Crystal & Space group & Functional & Interband imaginary permittivity ε″ at 3 eV & Interband imaginary permittivity ε″ at 5 eV \\
\hline
Sc$_{3}$GaO & Cmcm & r2SCAN & 9.1 & 7.2 \\